- HfTi₃Ta₄Ge₄ in I4mm: DFT (PBEsol) average volume per atom 17.0 Å³ per atom
- SrCaO₂ in P4/nmm, 2/2 superlattice: revTPSS (remark: doubtful) me* 0.52 m_0
- In₂S₂Te in I4₁md: r2SCAN meta-GGA Debye temperature ΘD from the average sound velocity 175.6 K
- Mg₄SSe₃ in Pm3̄m, ε_[001] = -0.5%, uniaxial: HSE06 hybrid DFT calculated E_gap 2.79 eV